With AM05, we obtain for SnCa₆SiO₂ [P4/mmm] a mixing energy relative to Ca₃SnO and Ca₃SiO in the Pm3̄m structure of 3.196 meV/atom. With DFT (r2SCAN), we obtain for Sn₃Ca₁₂SiO₄ [Im3̄m] a mixing energy relative to Ca₃SnO and Ca₃SiO in the Pm3̄m structure of 2.659 meV/atom.